Simulation summary

r2SCAN meta-GGA run on MgMnAu2 in P4/mmm, tetragonal, rhenium atom occupying a manganese lattice site, sublattice concentration 1/8 (remark: doubtful) finished: substitutional energy = 3.1 eV
optB88-vdW run on ScHfP2 in R-3m, rhombohedral, (10-10) face, 6.4 Å slab (remark: doubtful: it includes the strain energy of another functional's geometry) finished: specific surface energy = 2.2 J/m^2
HISS run on NbCuTe2 in P2_1/m, monoclinic, (001) face, 6.9 Å slab finished: calculated Eg = 0.0 eV
optB88-vdW run on Ba3SrCa2O6 in P-62m finished: calculated Eg = 2.7 eV
optB86b-vdW run on MgB4 in Pnma, (001) surface, 7.4 Å film finished: vacuum work function = 3.9 eV
optB88-vdW run on MgZrCu4 in F-43m, cubic, neutral vacant magnesium site, 24-atom host supercell finished: electronic density of states near the Fermi level (within about 0.4 eV) = 0.556 states/eV per atom
HSE06 hybrid DFT run on Ba2Mg4InGa3 in P-4m2, Zn substituting for Mg (site 2 of 3), 1 in 16 (remark: doubtful: it includes the strain energy of another functional's geometry) finished: substitutional energy = 0.0 eV
DFT (PBEsol) run on RuBiAs in P2_1/c, monoclinic, (001) face, 9.0 Å slab finished: vacuum work function = 4.6 eV
AM05 run on Au2Ag8In in C2/m, (001) surface, 18.7 Å film (remark: doubtful: it includes the strain energy of another functional's geometry) finished: specific surface energy = 1.4 J/m^2
MVS run on Ta2WC3 in I4/mmm, tetragonal finished: calculated Eg = 0.0 eV
DFT-LDA run on InGaTe in P3m1, trigonal, (11-20) face, 8.3 Å slab (remark: doubtful: it includes the strain energy of another functional's geometry) finished: specific surface energy = 0.5 J/m^2
DFT (PBEsol) run on Mn4GaAl in Cmmm, (100) surface, 7.8 Å film (remark: doubtful) finished: vacuum work function = 4.9 eV
DFT (PBEsol) run on Cd4P7Te in P1, triclinic, near configuration finished: defect–defect interaction energy (negative if attractive) = -1.276 eV
r2SCAN meta-GGA run on BaAu3Si in C2/m, monoclinic, neutral barium-on-gold antisite defect (8-fold site), 30-atom host supercell, chemical potentials taken from the elemental phases finished: E_f = 1.0 eV
r2SCAN meta-GGA run on YGa2Sb in P4/mmm, tetragonal, bismuth atom occupying an antimony lattice site, sublattice concentration 1/8 finished: lattice constant a = 4.521 Å, c-axis length = 4.323 Å, average distance from the dopant site to its 12 nearest neighbors = 3.188 Å, ΔV/V (per-atom volumes) = 0.623 %
mBEEF run on Y2RuAgC in P4/mmm, tetragonal finished: electronic density of states near the Fermi level (within about 0.4 eV) = 0.441 states/eV per atom